Computed values

ordered NbMo₀.₅W₀.₅S₄, 2D slab, biaxially strained in plane by -0.5% by GGA-PBE => CBM depth below vacuum 5.8 eV
BiSbTe3, sheet, +0.8% biaxial strain in its plane by HSEsol (remark: doubtful) => CBM depth below vacuum 4.5 eV
NbReS₄, 2D slab, biaxially strained in plane by +0.8% by r²SCAN => CBM depth below vacuum 4.7 eV
In₅GaTe₂Se₄, 2D slab, biaxially strained in plane by -3% by revPBE (remark: doubtful) => CBM depth below vacuum 3.6 eV
CrAlBr6, sheet, on the lattice of CrFeBr6 by LDA => CBM depth below vacuum 5.0 eV
GaTe, 2D slab, biaxially strained in plane by -0.75% by rev-vdW-DF2 => CBM depth below vacuum 4.0 eV
BiSbSe₃, 2D slab, biaxially strained in plane by +2.4% by HSE03 (remark: doubtful) => CBM depth below vacuum 5.2 eV
Sn₃Se₅S, 2D slab, biaxially strained in plane by +1% by GGA-PBE (remark: doubtful) => CBM depth below vacuum 5.3 eV
Sb₂SeTe₂, 2D slab by r²SCAN (remark: doubtful) => CBM depth below vacuum 4.6 eV
GeBi₂Te₄, 2D slab by LDA (remark: doubtful) => CBM depth below vacuum 4.4 eV
ZrS2, sheet, +4.8% uniaxial strain in its plane, at right angles to a shortest lattice vector, other dimensions held by HSE06@PBE => CBM depth below vacuum 4.7 eV
GeInSbTe4, sheet by GGA-PBEsol (remark: doubtful) => CBM depth below vacuum 4.9 eV
ScInSb₂S₆, 2D slab by HSEsol (remark: doubtful) => CBM depth below vacuum 4.6 eV
GeSe, sheet, +3% biaxial strain in its plane by GGA-PBEsol => CBM depth below vacuum 3.6 eV
ordered VS₁.₅Se₀.₅, 2D slab by r²SCAN (remark: doubtful) => CBM depth below vacuum 5.5 eV
Sb₂Se₃, 2D slab by GGA-PBE => CBM depth below vacuum 4.4 eV
BiInBr₆, 2D slab, biaxially strained in plane by +2.4% by LDA => CBM depth below vacuum 4.2 eV
In3AlGa2Se6, sheet, +1.2% biaxial strain in its plane by rVV10 (remark: doubtful) => CBM depth below vacuum 4.9 eV
Ga₆Te₃Se₂S, 2D slab by r²SCAN (remark: doubtful) => CBM depth below vacuum 4.1 eV
BiSbSeTe₂, 2D slab, uniaxial strain ε_xx = +3%, x ∥ shortest lattice vector by GGA-PBE => CBM depth below vacuum 4.6 eV
ordered Hf₀.₈Zr₀.₂Se₂, 2D slab, biaxially strained in plane by +1.2% by r²SCAN => CBM depth below vacuum 5.0 eV
CoCl2, sheet, +4% uniaxial strain along a shortest lattice vector by WC => CBM depth below vacuum 6.1 eV
MgP₂SnS₆, 2D slab, biaxially strained in plane by +1.6% by LDA => CBM depth below vacuum 4.1 eV
BN, 2D slab by GGA-PBE => CBM depth below vacuum 1.2 eV
MoS₂, 2D slab by GGA-PBE => CBM depth below vacuum 4.3 eV
BP, 2D slab by HSEsol => CBM depth below vacuum 4.1 eV
CdCl₂, 2D slab by GGA-PBE => CBM depth below vacuum 4.0 eV
ordered PbS₀.₅Se₀.₅, 2D slab, uniaxial strain ε_yy = -2%, y in-plane and ⊥ shortest lattice vector by GGA-PBEsol (remark: doubtful) => CBM depth below vacuum 3.2 eV
BiSbS₃, 2D slab by HSE06@PBE => CBM depth below vacuum 4.1 eV
PtAsF, sheet, +3% uniaxial strain in its plane, at right angles to a shortest lattice vector by GGA-PBE (remark: doubtful) => CBM depth below vacuum 4.1 eV
TiPt₂Se₃S₃, 2D slab by HSEsol (remark: doubtful: the step to a band edge, which was taken from another method's bands, may not hold here) => CBM depth below vacuum 5.3 eV
Hf₂SnS₆, 2D slab by HSEsol => CBM depth below vacuum 5.3 eV